Computed values

ScAl₂Si (I4/mmm) by HISS+SOC -> min. optical phonon freq. at Γ (imag. as negative) 91.83 cm-1
ScNb₂Ru₃ (P4/mmm) by PBEsol (remark: doubtful) -> density of electronic states g(E) within roughly 0.2 eV on either side of the Fermi level 0.708 states/eV per atom
BaCu₂HfS₄ (I222) by HSE06 -> calculated minimum direct band gap 2.537 eV
Si₄CGe₃ (Amm2) by SevenNet-0 (machine-learned potential) -> ΔHf 0.2 eV/atom
InGa₂P₃ (C222₁) by PBEsol -> calculated energy gap 1.2 eV
Li3ClIBr (Cc) by r²SCAN -> volume per atom 26 Å³/atom
Ba₂SrPbTe₂S₂ (P2/m) by LDA (VWN) (remark: doubtful: it includes the strain energy of another functional's geometry) -> mixing energy relative to Ba₂SrPbTe₄ and Ba₂SrPbS₄ in the P2/m structure 79.85 meV/atom
ZnSc₂Hf (P4/mmm) by r²SCAN -> electron-phonon resistivity at 300 K 85 μΩ·cm
Ba₂CuO₃ (Immm), -0.5% uniaxial strain along [001] by PBEsol -> min. optical phonon freq. at Γ (imag. as negative) 88.74 cm-1
SrMnGe (P4/nmm) by PBEsol (remark: doubtful: the run may have ended in a false, metastable or unconverged electronic or spin state) -> net magnetization 0.7 μB per atom
SiGeO4 (Pnc2) by r²SCAN -> mean high-frequency relative permittivity 3.680, n∞ (orientational average) 1.918
Fe5S4 (I4/m) by PBEsol -> density of electronic states g(E) within roughly 0.2 eV on either side of the Fermi level 0.778 states/eV per atom, spin polarization near EF 9.41 %, Hill-averaged shear modulus GH 74.44 GPa, E_VRH 192.6 GPa, C11 214.6 GPa, C12 132.9 GPa